crystal & space group & case & method & remark & result & experiment \\
\hline
In-Ga-Zn oxide (amorphous, 2:2:1 metal atomic ratio) & - & In atom (neighbours O at 2.13, 2.14, 2.16, 2.22 and 2.25 Å; H at 1.87 Å; nearest metal Ga at 3.07 Å; 1.87 Å from the defect) at interstitial H (charge -1; as H on metal; nearest metals In at 1.9 Å, In at 2.0 Å, In at 2.8 Å, In at 3.1 Å and In at 3.4 Å) & DFT (r2SCAN) & not checked against measurements; a learned potential made the glass; usually not the lowest form at this charge; without the cell's charged background, about 0.2 eV higher per unit of positive charge; with the core hole its sign may differ & initial-state In 1s core-level shift (CLS) from the mean In binding energy in the defect-free film -0.42 eV; initial-state contribution to the In 1s binding energy shift, referenced to the same atom with no defect present -0.08 eV & - \\
hydroxylated α-Al$_{2}$O$_{3}$(0001) with a bridging OH density of 15.3 nm⁻² & - & band of the Hf-O stretch of O bonded to C and Hf (one mode per cell) at the reacting site after the step O-H* + Hf(MeCp)2Me(OMe) → O-Hf(MeCp)2(OMe)* + CH4, simulation cell of 1.4 nm² & DFT-PBEsol & such values missed their lab check in r2SCAN+rVV10; the product may have lower forms; less sure, as it couples to atoms that were held & ω$_{harm}$ 407 1/cm & - \\
the gas-phase reaction Ru(C2H5)Cp(CO)2 + HOSiH2OSiH2OH → Ru(OSiH2OSiH2OH)Cp(CO)2 + C2H6 & - & second reactant: a molecular model of a pair of neighbouring silanols; surface modeled: silica & ωB97X-D3(BJ) & - & interatomic distance R(Ru-O) of the newly created bond in the first product 2.07 Å; Ru–O Mayer bond order in the first product (new bond) 0.59; Hirshfeld atomic charge of ruthenium in product 1 0.40 e; H-C bond length in the second product (bond formed by the reaction) 1.10 Å; Mayer bond order of the new H-C bond in the second product 0.98 & - \\
quartz (silica) & P3$_{2}$21 & Ir$_\text{Si}$ defect, charge 0, spin 3/2, about C1 symmetry, nucleus: Si with 4 O at 1.61 to 1.62 Å, 3.19 Å from the atom with the most spin & r2SCAN on HSE06 geometries & - & spin-up minus spin-down electron count in the atom's Voronoi cell 0.009 electrons & - \\
asymmetric 48.6° grain boundary (2 -5 0)/(-14 -1 8) (Σ87) in fcc Rh & - & - & DFT-PBEsol & not checked against measurements & grain boundary energy 1.87 J m⁻² & - \\
OH/NH-covered β-Si$_{3}$N$_{4}$(0001), with 6.0 OH nm⁻² and 6.0 NH nm⁻² & - & reaction C3H9Si* + H2O → C3H10OSi + H* at a full inhibitor layer of (dimethylamino)trimethylsilane (bound by SiMe3(NMe2) + H* → SiC3H9* + C2H7N; 2.0 per nm²), at a gas pressure of 10 Pa, in a 1.50 nm² simulation cell & transition-state theory on r2SCAN+rVV10 & this method missed its lab check on layers' densities and losses; the slab has a lower form & Arrhenius activation energy E$_{a}$ with the adsorbed state as initial state, T = 250 °C 1.47 eV; log₁₀ of the Arrhenius prefactor for the surface reaction starting from the adsorbed state, in s⁻¹, at 250 °C 11.7; base-10 logarithm of the unimolecular rate constant from the adsorbed state in s⁻¹ at 250 °C -2.4; base-10 logarithm of the reverse rate coefficient in s⁻¹ at 250 °C -1.4; Arrhenius-form activation energy for release of the gaseous product from the surface at 250 °C 0.74 eV; log10 of the pre-exponential of the product desorption step in s⁻¹ at 250 °C 17.3 & - \\
β-gallium oxide & C2/m & O$_\text{i}$-Ge$_\text{Ga}$ associate, charge -1, on the Ga site with 4 O at 1.84 to 1.87 Å, atom: Ga with 5 O at 1.87 to 1.95 Å, 1.9 Å from the defect & HSE06 ΔSCF on r2SCAN geometries & such values missed their lab check, which had only other elements & Ga 2p core-level shift relative to the same site in the perfect crystal -0.77 eV; Ga 2p BE shift referenced to the mean over Ga sites in the pristine host -0.73 eV & - \\
bare TiN(100) versus amorphous SiO$_{2}$ with 4.1 OH per nm² & - & initial uptake of WF6 after the inhibitor butanethiol (100 Pa; a layer with a one-molecule gap in each cell wherever it stays), 10 Pa precursor partial pressure & transition-state theory on optB88-vdW//r2SCAN+rVV10 (no better than guessing on published processes) & r2SCAN+rVV10 missed its lab check on sticking probabilities; first steps on ideal surfaces, not a film's selectivity; one patch of a glass that a learned potential made; the limits are for a further step that takes 1 s or no time; the slab has a lower form; this approach missed its lab check on selectivity; uptake on TiN(100) is rough & lower-bound estimate of the decadic logarithm of the uptake-rate ratio of TiN(100) to SiO$_{2}$ at 250 °C 2.7; lower-bound estimate of the decadic logarithm of the uptake-rate ratio of TiN(100) to SiO$_{2}$ at 400 °C -0.8; lower-bound estimate of the decadic logarithm of the uptake-rate ratio of TiN(100) to SiO$_{2}$ at 550 °C -3.0; upper end of the estimated range of log10 of the TiN(100)-to-SiO$_{2}$ uptake rate ratio at 250 °C 5.8; upper end of the estimated range of log10 of the TiN(100)-to-SiO$_{2}$ uptake rate ratio at 400 °C 4.9; upper end of the estimated range of log10 of the TiN(100)-to-SiO$_{2}$ uptake rate ratio at 550 °C 4.3 & - \\
an isolated pair of neutral Tc and Au atoms & - & lowest electronic state found, relative to the separate atoms & scalar-relativistic CCSD(T) & not checked against measurements & potential energy of interaction with the atoms 0.4 Å apart 7737.8 eV; potential energy of interaction with the atoms 1 Å apart 261.4 eV; potential energy of interaction with the atoms 1.1 Å apart 162.9 eV; potential energy of interaction with the atoms 1.2 Å apart 103.1 eV; potential energy of interaction with the atoms 1.3 Å apart 65.96 eV; potential energy of interaction with the atoms 1.4 Å apart 42.67 eV & - \\
reaction Ru(C6H6)(chd)* + O* → Ru(cyclo[CH2CHCHCHCHCH])(C6H6)* + OH* on Ru(10-15) & - & chd: 1,3-cyclohexadiene & optB88-vdW//rev-vdW-DF2 & this method puts whole depositions too far uphill & reaction energy for separately adsorbed reactants and products -1.76 eV & - \\
indium gallium oxide (amorphous, 2 In per 1 Ga) & - & O atom (bonded to 3 In and 1 Ga; 2.73 Å from the defect) at an O vacancy holding two H (charge +2; as one H on metal and a hydroxyl; the missing O was bonded to 4 In; nearest metals In at 2.1 Å, In at 2.2 Å, In at 2.3 Å, In at 2.6 Å and In at 3.6 Å) & LAK on r2SCAN geometries & such values missed their lab check; a learned potential made the glass & C_Q(¹⁷O) 2.53 MHz & - \\
isolated neutral N–Ar atom pair & - & lowest-energy state found, classical scattering from the repulsive branch, N incident on Ar at rest, as a function of laboratory energy & scalar-relativistic r2SCAN & not checked against measurements & −(1/N)(dE/dx)_n at E = 135 eV 107 eV Å²; −(1/N)(dE/dx)_n at E = 405 eV 183 eV Å²; −(1/N)(dE/dx)_n at E = 1351 eV 251 eV Å²; −(1/N)(dE/dx)_n at E = 4052 eV 294 eV Å² & - \\
gallium nitride & - & Va$_\text{N}$-Va$_\text{Ga}$ associate, net charge +2, S = 1 spin state, roughly Cs-symmetric & hybrid DFT (HSE06) & - & N↑ − N↓ summed over all Ga atoms -0.03 electrons; N↑ − N↓ summed over all N atoms 2.03 electrons & - \\
monoclinic (P21/c) HfO2 with Zr on 50% of the cation sites & - & stress-free, one quasi-random Hf16Zr16O64 cell & r2SCAN+rVV10 & not checked against measurements & orientationally averaged ε$_{∞}$ 4.74 & - \\
dissociation of CHNH$_{2}$* into CNH$_{2}$* and H* on the Si-terminated TiSi(210) surface (lattice parameters b < c < a) & - & - & harmonic transition-state theory on rev-vdW-DF2 & this method missed its lab check on barriers & log10 of the rate constant of the forward reaction in s⁻¹ at 200 °C 4.4; log10 of the rate constant of the forward reaction in s⁻¹ at 300 °C 6.0; log10 of the rate constant of the forward reaction in s⁻¹ at 400 °C 7.1; log10 of the reverse rate constant in s⁻¹ at 300 °C, per site at unit coverages 8.6 & - \\
copper(701) slab & Fm$\bar{3}$m & off-cut from (100), not reconstructed & r2SCAN+rVV10 on rescaled PBEsol geometries & not checked against measurements & surface formation energy 2.09 J m⁻² & Cu (Fm-3m): mean surface energy = 1.72 J/m² (at melting point) \\
isolated neutral Fe–Cd atom pair & - & minimum-energy electronic state among those found & scalar-relativistic r2SCAN & - & E$_{HOMO}$ at R = 0.7 Å -4.72 eV; E$_{HOMO}$ at R = 0.8 Å -4.86 eV; E$_{HOMO}$ at R = 0.9 Å -4.80 eV; E$_{HOMO}$ at R = 1 Å -4.95 eV; E$_{HOMO}$ at R = 1.1 Å -4.77 eV; E$_{HOMO}$ at R = 1.2 Å -4.23 eV & - \\
gas-phase DI channel e⁻ + CHFI$_{2}$ → 2e⁻ + CHI$_{2}$⁺ + F & - & - & PBE0-D3(BJ)//ωB97X-D3(BJ) & - & 0 K thermochemical threshold energy 12.14 eV & - \\
In-Ga-Zn oxide (amorphous, 1:1:4 metal atomic ratio) & - & O atom (bonded to 4 Zn; 2.93 Å from the defect) at an O vacancy holding one H (charge -1; as H on metal; the missing O was bonded to 1 In and 2 Zn; nearest metals Zn at 1.9 Å, Zn at 1.9 Å, In at 2.5 Å, Zn at 3.0 Å and Ga at 3.1 Å) & DFT (r2SCAN) & such values missed their lab check; a learned potential made the glass; metals trap two of the electrons, and in HSE06 such forms are almost never as stable as charge +1; includes a lasting rearrangement of the glass & C_Q(¹⁷O) -1.77 MHz; quadrupolar asymmetry parameter η$_{Q}$ 0.76 & - \\
an adlayer of NO on Si-terminated Mo5Si3(110) & - & 1.01 nm² cell & optB88-vdW//rev-vdW-DF2 & not checked against measurements & mean adsorption energy (per adsorbate, negative for favorable adsorption) at a surface density of 1.0 nm⁻² -2.83 eV; mean adsorption energy (per adsorbate, negative for favorable adsorption) at a surface density of 4.0 nm⁻² -2.46 eV; mean adsorption energy (per adsorbate, negative for favorable adsorption) at a surface density of 5.0 nm⁻² -2.30 eV; mean adsorption energy (per adsorbate, negative for favorable adsorption) at a surface density of 6.0 nm⁻² -2.22 eV & - \\
the gas-phase dissociative electron attachment e⁻ + Sn(O)Me → SnO⁻ + CH3 & - & - & ωB97M-V//ωB97X-D3(BJ) & not checked against measurements & 0 K thermochemical threshold energy -0.02 eV & - \\
gas-phase reaction Si(NMe2)(OiPr)3 → Si(OiPr)3 + NMe2 & - & - & a collision-limit estimate on ωB97M(2)//PBE0-D3(BJ) & not checked against measurements & upper bound on log10(k∞/s⁻¹) at 200 °C -27.6; upper bound on log10(k∞/s⁻¹) at 300 °C -19.2; upper bound on log10(k∞/s⁻¹) at 400 °C -13.3 & - \\
aqueous conversion of [MoF3(OH)(H2O)2] (distorted octahedral, triplet) to [MoF3(OH)(H2O)] (trigonal bipyramidal, triplet) & - & mass-balanced with liquid-phase water & PBE0-D3(BJ)/SMD//B3LYP-D4 with no outer waters & not checked against measurements & standard Gibbs energy change (ΔG°, 25 °C) 18.4 kJ/mol & - \\
Si-O bond scission in Si(OSiH$_{3}$)$_{2}$(CH$_{3}$)-OSiH$_{3}$ (low-k SiCOH cluster model) by aqueous F⁻ in the presence of NH$_{4}$⁺ & - & 3 extra explicit H2O, [preassociated etchant] = 1 M, associative mechanism & r2SCAN-D4/SMD//B3LYP-D4 & this method missed its lab check & ΔG of the reactant complex vs. separated reactants (25 °C) 32.8 kJ/mol; free energy of the Si–F bond-forming transition state TS1 relative to the isolated reactants at 25 °C 53.9 kJ/mol; free energy ΔG of the reaction intermediate referenced to infinitely separated reactants (adduct, 25 °C) 46.9 kJ/mol; Gibbs energy at 25 °C of the second transition state, where the silicon–oxygen bond breaks, referenced to infinitely separated reactants 72.9 kJ/mol; ΔG(separated reactants → product complex) at 25 °C 52.2 kJ/mol & - \\